We ran HISS on V_O + H near the interface of a-La2O3 on a-SiO2 (d_int = 1.8 Å (in a-La2O3, from interface #1)) (remark: one site in one model; the defect moves or rebonds away from this site; a lower structure may be missing; the passivant doesn't stay bonded at the defect; includes a wider rearrangement of the stack; an unsure charge correction; not checked against measurements) and found that its dissociation energy for release of a free H atom, E_F = E_VBM of a-La2O3 is 5.91 eV and its binding energy E_b referenced to an isolated H atom, positive for a bound state, for the Fermi level at the middle of the amorphous La2O3 band gap is 3.23 eV.
We ran RPBE on Mo diffusion along the coincidence interface of Ru(0001) with Ta-terminated WC-type TaN(0001) (matched at 16:13 surface cells, rotated by 13.9°, TaN strained by 2.2% and 2.2%) (remark: the same calculation in r2SCAN missed its lab check; an idealized interface) and found that its energy of substitutional Mo relative to the lowest-energy Mo configuration there is 0.00 eV.
When an O atom (bonded to 2 Ga; 2.83 Å from the defect) at an O vacancy holding one H (charge +1; as H on metal; the missing O was bonded to 1 In and 2 Ga; nearest metals Ga at 1.6 Å, Ga at 2.0 Å, In at 2.5 Å, Ga at 3.3 Å and Ga at 3.6 Å) in amorphous In-Ga mixed oxide with a molar In-to-Ga ratio of 1:5 is calculated with DFT (r2SCAN) (remark: such values missed their lab check; a learned potential made the glass), the C_Q(¹⁷O) is -5.39 MHz and the EFG asymmetry parameter η is 0.69.
We ran r2SCAN+rVV10 on perovskite SrTiO3 with 4 Ba for Sr in 8 formula units (one quasi-random cell, (111) film clamped to the lattice of SrRuO3, space group Cc, pseudocubic axes a ≤ b ≤ c) (remark: not checked against measurements; for one orientation of the dopants; the cell is polar, so this may be a frozen ferroelectric's response; omits the quantum motion that keeps real SrTiO3 non-polar; includes local shifts around the defects) and found that its point-charge polarization with formal ionic charges is 15.6 μC/cm2.
We ran PBEsol on rescaled r2SCAN geometries on F trapped at a vacancy of C in Ti2AlC (P63/mmc) (F next to 6 Ti, including the vacancy's formation, F taken from HF with release of H2, removed C referred to the pure element) (remark: not checked against measurements) and found that its solution energy E_sol excluding zero-point energy is 1.58 eV and its solution energy with zero-point vibrational energy (ZPVE) evaluated at the r2SCAN level is 1.52 eV.
When the reaction Ru(C2H5)Cp(CO)2* → Ru(C2H5)(CO)2* + (Cp)* on Ru(10-15) precovered with 8.9 NH per nm² (slab cell with a surface area of 1.69 nm²) is calculated with harmonic transition-state theory on optB88-vdW//rev-vdW-DF2 (remark: the same calculation in rev-vdW-DF2 missed its lab check on clean surfaces' barriers; the barrier may be too high, as the path starts above the reactants' lowest state; only an estimate, as no saddle converged; may be too fast, as any rise to the separated fragments isn't counted), the log₁₀ of the forward rate constant k_f (s⁻¹) at 200 °C is -9.5, the log₁₀ of the forward rate constant k_f (s⁻¹) at 300 °C is -5.1, the log₁₀ of the forward rate constant k_f (s⁻¹) at 400 °C is -2.0 and the log10 of the reactive sticking coefficient at 300 °C, neglecting site blocking by the layer is -11.7.
We ran r2SCAN ΔSCF on r2SCAN+rVV10 geometries on a Mo atom (in ClMoO2; bonded to 2 O and Cl, and to Si of the surface) of reacted MoO2Cl2 (split into ClMoO2 (on Si) and Cl (on Si)) on clean (100) surface of silicon with p(2×2) ordering of buckled dimers (surface coverage 0.85 nm⁻²) (remark: its lab check passed, but had no case like this; its calibration, in a metal, may not carry over; other products may be lower; less sure, as electrons probably drifted into a level that the hole pulls down; about the mean of a spin-split line; less sure for a transition metal in a compound) and found that its BE(Mo 3d5/2) relative to E_vac of the surface prior to adsorption (single-line experimental calibration) is 234.54 eV.
We ran DFT (r2SCAN) on substitutional P on Ni sites at the (111) twin boundary of MnP-type NiSi (one solute per 1.14 nm² of boundary area) (remark: not checked against measurements; the cut leaves faces that lie above the crystal's plain ones) and found that its Rice-Wang change in cleavage work per impurity atom (negative when embrittling), impurity left in place on cleavage is -2.35 eV, its areal change in separation energy caused by the solute, with no solute rearrangement to other sites on the fracture surface is -0.33 J/m² and its energy to transfer the solute from a substitutional site in bulk NiSi to the free-surface site where cleavage leaves it is -3.82 eV.